Calculated properties

ZrS2Br2 [C2/m] was studied in HSE06 hybrid DFT, where its calculated band gap equals 2.34 eV. Within GW (G0W0 from r2SCAN), lithium fluoroborate [Cmcm] is found to have a calculated band gap of 14.62 eV. Within r2SCAN meta-GGA, La2AsH3 [P-3m1] is found to have a calculated band gap of 1.33 eV. Mg$_{3}$BaTe$_{4}$ [I-42m] was studied in r2SCAN+rVV10, where its calculated band gap equals 1.73 eV.